First-principles data

[DFT (LDA)] rhombohedral Pb3HgSTe3 (R3m, rhombohedral) (remark: doubtful: the cell is unstable against strain in DFT): elastic constant C11 = 75.46 GPa, elastic constant C12 = 50.47 GPa, elastic constant C13 = 44.37 GPa, elastic constant C33 = 71.40 GPa, elastic constant C44 = -6.10 GPa
[HSEsol] tetragonal Ag2CdGeSe4 (I-4, tetragonal): calculated band gap = 1.03 eV
[DFT-HSE06] L10 ZnPt (remark: without LO-TO splitting): highest zone-center phonon = 196 cm⁻¹
[DFT-r2SCAN] orthorhombic Pt3S (Cmcm, orthorhombic): volume = 16.3 Å³ per atom